Computed values

formula & space group & case & lab value & functional & remark & result \\
\hline
rhombohedral aluminium carbide & R-3m, rhombohedral & (10-10) in-plane biaxial strain of -3% & - & PET-MAD-S 1.6 (machine-learned potential) & - & E(ε) − E(0) 22.54 meV per atom; direction-averaged in-plane stress σip (positive for tension) -10.90 GPa \\
SnSiO4 & P2221, orthorhombic & - & - & r²SCAN+rVV10 & - & calculated min. direct gap 3.474 eV \\
CuGaSe2 & I-42m & - & CuGaSe2 (I-42d): electronic permittivity = 7.3 (298 K, from refractive index squared); CuGaSe2 (chalcopyrite, I-42d): refractive index = 2.72 & r2SCAN meta-GGA & - & average high-frequency dielectric constant 6.986; directionally averaged long-wavelength refractive index 2.643 \\
InCo2Zn & P4/mmm, tetragonal & - & - & HSE06 hybrid DFT & - & formation energy 0.37 eV/atom \\
NiSi (nickel monosilicide) & Immm, orthorhombic & - & - & HISS & doubtful: it relaxed to a cell whose proportions differ from the given one's by over 8% & DOS within ~0.2 eV of EF 0.237 states/eV per atom; avg. Fermi velocity vF 7.680 10⁵ m/s \\
famatinite-type GaIn3As4 & - & - & Ga0.25In0.75As (alloy, F-43m): thermal conductivity = 0.08 W/(cm K) (polycrystal, 300 K) & r2SCAN meta-GGA & - & lowest zone-center optical phonon frequency (negative if imaginary) 58.32 cm^-1; average lattice thermal conductivity at 300 K 16.96 W/m-K; in-plane (⊥ c) lattice thermal conductivity at 300 K 17.29 W/m-K; c-axis lattice thermal conductivity at 300 K 16.30 W/m-K; Tr(κL)/3 at 300 K with zero isotopic mass variance 17.00 W/m-K \\
ScLuAsTe & R3m, rhombohedral & - & - & r2SCAN meta-GGA & - & formation energy -1.52 eV/atom \\
AlIn4P2N3 & Imm2, orthorhombic & - & - & r2SCAN meta-GGA & - & enthalpy of mixing ΔH_mix from the Imm2 end members In4AlP5 and In4AlN5 160.2 meV per atom \\
Mo2WTa3 & P4/mmm, tetragonal & - & - & MACE-MPA-0 (machine-learned potential) & - & lowest zone-center optical phonon frequency (negative if imaginary) 70.43 cm^-1 \\
CoV & Pm-3m & - & - & HSE06 hybrid DFT & - & formation energy -0.30 eV/atom \\
ZnPd2Ti & I4/mmm, tetragonal & - & - & DFT-LDA & - & DOS within ~0.4 eV of EF 0.765 states/eV per atom \\
CoAl3 & P4/mmm & - & - & PET-OMat-S (machine-learned potential) & without LO-TO splitting & highest Γ-point phonon frequency 296 cm^-1 \\
In2Pt3Zr2 & R-3m, rhombohedral & - & - & r2SCAN meta-GGA & - & DOS within ~0.2 eV of EF 0.531 states/eV per atom \\
NaF (sodium fluoride) & I4/mmm, tetragonal & - & NaF (Fm-3m): band gap = 11.5 eV & DFT-LDA & - & calculated min. direct gap 5.266 eV \\
LiCd2AlSe4 & I-4 & at 4 GPa & - & r2SCAN meta-GGA & - & lowest zone-center optical phonon frequency (negative if imaginary) 43.91 cm^-1; average high-frequency dielectric constant 5.474; directionally averaged long-wavelength refractive index 2.340; ne − no -0.038 \\
PtNi2Pb & I-4m2 & - & - & DFT (PBEsol) & - & elastic tensor component C13 159.5 GPa; elastic tensor component C33 239.5 GPa; elastic tensor component C44 38.02 GPa; polycrystalline Poisson's ratio ν (Hill average) 0.398; polycrystalline longitudinal elastic wave velocity vl 3.963 km/s; polycrystalline shear wave velocity 1.633 km/s \\
Ga3Co2Ni & P4/mmm, tetragonal & - & - & DFT (PBEsol) & - & crystal density 9.200 g/cm^3; mean nearest-neighbour (NN) spacing 2.468 angstrom; cell length a 2.782 angstrom; c lattice constant 8.996 angstrom; ⟨d⟩ from the Ga site to its 8 NNs 2.473 angstrom \\
Mo2BSi & P63/mmc & on the lattice of Mo2BGe & - & r2SCAN meta-GGA & - & mean nearest-neighbour (NN) spacing 2.312 angstrom; ⟨d⟩ from the Si site to its 6 NNs 2.590 angstrom \\
AlAuTa & P4/nmm, tetragonal & - & - & PET-OMat-S (machine-learned potential) & - & lowest zone-center optical phonon frequency (negative if imaginary) 59.16 cm^-1 \\
CaMgTl2I6 & Pm & - & - & HSE06 hybrid DFT & - & calculated min. direct gap 3.858 eV \\
SnCaKRbO4 & P2/m, monoclinic & - & - & r2SCAN meta-GGA & - & minimum distance from Rb to its nearest neighbors 2.853 angstrom; longest Rb–neighbour distance in the first coordination sphere 2.924 angstrom \\
sinoite (disilicon dinitride oxide) & - & (100) in-plane biaxial strain of +0.8% & - & OFR2 & - & E(ε) − E(0) 1.137 meV per atom; direction-averaged in-plane stress σip (positive for tension) 2.189 GPa \\
Mo2W & P4/mmm, tetragonal & constrained to the TaMo2 lattice & - & HISS & - & DOS within ~0.2 eV of EF 0.363 states/eV per atom \\
Zn2HgMg2Te5 & R3m, rhombohedral & - & - & PET-OMat-S (machine-learned potential) & - & compression modulus 37 GPa \\